First-principles data

* an isolated pair of neutral Mo and Os atoms, lowest electronic state found, head-on collision, by centre-of-mass energy: scalar-relativistic r2SCAN (remark: not checked against measurements; lacks spin-orbit coupling, which matters here) distance of closest approach (at 1 eV) 1.686 Å, distance of closest approach (at 3 eV) 1.637 Å, distance of closest approach (at 10 eV) 1.526 Å, distance of closest approach (at 30 eV) 1.372 Å, distance of closest approach (at 100 eV) 1.158 Å
* Ti-doped polar orthorhombic ZrO2 (Pca2₁) with Ti on 6.25% of cation sites, stress-free, one quasi-random Zr30Ti2O64 cell: r2SCAN+rVV10 density 5.953 g/cm³, effective polar phonon frequency 294 cm-1
* amorphous GaZnO_x (Ga/Zn = 5/1), Ga atom (with a share of the trapped electrons; neighbours O at 1.89, 1.91 and 1.95 Å; nearest metal Ga at 2.48 Å; 3.94 Å from the defect) at interstitial H (charge -1; as a hydroxyl; nearest metals Ga at 2.3 Å, Zn at 2.4 Å, Ga at 2.5 Å, Ga at 2.6 Å and Ga at 2.7 Å): LAK on r2SCAN geometries (remark: such values missed their lab check; a learned potential made the glass; metals trap two of the electrons, and in HSE06 such forms are almost never as stable as charge +1; includes a lasting rearrangement of the glass) quadrupole coupling C_Q of ⁷¹Ga -25.9 MHz, field-gradient asymmetry η 0.38
* stepped Si(001)-(2×1) with nonrebonded SB steps, H-terminated except at the reaction site, reaction Cl* + H* → HCl(g) (recombinative desorption) at two neighbouring atoms of a step's edge (Si-Cl and Si-H), 4.73 nm² cell: RPBE//r2SCAN+rVV10 (remark: not checked against measurements; its electronic state is in doubt) reaction energy (to the separated products) 2.55 eV
* amorphous InGaZnO4 (cooled at 270 K/ps), Ga atom (bonded to 5 O; to 4 O without the defect; 2.47 Å from the defect) at interstitial H (charge +1; as a hydroxyl; nearest metals Ga at 2.3 Å, Ga at 2.5 Å, In at 3.2 Å, Ga at 3.4 Å and In at 3.5 Å): HSE06 on r2SCAN geometries (remark: such values missed their lab check; a learned potential made the glass; includes a lasting rearrangement of the glass) quadrupole coupling C_Q of ⁷¹Ga 20.5 MHz
* 4H-SiC, beryllium-for-carbon substitution, on the quasi-cubic site of C, net spin 3 μB at charge +1 and 2 μB at charge 0: DD-r2SCAN (remark: one charge is never the lowest (negative U); the same atoms are lower as another defect; the spin is unsure) mass-weighted displacement ΔQ between the charge states (+1/0) 1.17 amu^½ Å, largest displacement of an atom between the charge states (+1/0) 0.13 Å
* Ga_Cu defect 3.5 Å beneath the Al-terminated (001) surface of θ-CuAl2: rev-vdW-DF2 (remark: this method missed its lab check on pure metals) substitution energy (Ga taken from gaseous GaH3 minus 3/2 H2, Cu returned to solid Cu) -0.68 eV
* the reaction Ru(C2H5)* → Ru(CH3CH)* + H* on Ru(10-11): rev-vdW-DF2 C-H distance in the transition state (breaking bond) 1.57 Å, magnitude of the transition state's imaginary frequency (rigid slab) 932 cm-1, net Bader charge on the adsorbate in the transition state -0.11 e, zero-point correction to the forward barrier -0.16 eV
* H3PO4-aided reaction of SiF3-NH2 (SiN cluster model) with liquid water to break the Si-N bond, 3 further explicit waters, etchant at 1 mol/L, associative path: LC-ωPBE-D3(BJ)/SMD//B3LYP-D4 (remark: this method missed its lab check; in ωB97M-V/SMD it lies below a neighboring minimum, so is no barrier from that side) Gibbs energy of the second transition state relative to the separated reactants (2 H transfers, 25 °C) 19.0 kJ/mol
* hydroxylated m-HfO2(-111) with terminal and bridging OH coverages of 2.3 and 2.3 nm⁻², O atom (in C6H15O3Si; bonded to C and Si) of the adsorbed product of the step O-H* + Si(OEt)4 → O-Si(OEt)3* + EtOH, coverage 0.76 per nm²: r2SCAN on r2SCAN+rVV10 geometries (remark: the product may have lower forms) Bader charge of O (ground state) -1.38 e, Bader charge of O (with the core hole, counting its charge) -0.78 e, adsorbate's gain of Bader electrons with the core hole (which overstates the charge transfer) 0.15
* aqueous C4H5O4⁻, singlet, protonated at carboxyl O; ligand, in any protonation state: succinate: B3LYP-D4/C-PCM with no outer waters O-H bond length of the most positive H 0.976 Å, zero-point energy 242.4 kJ/mol
* amorphous InZnO_x (In/Zn = 1/2), Zn atom (bonded to 4 O at 1.96 to 2.03 Å), defect-free, quenched sample 2: r2SCAN with semicore states (remark: such values missed their lab check; a learned potential made the glass) quadrupole coupling C_Q of ⁶⁷Zn -11.6 MHz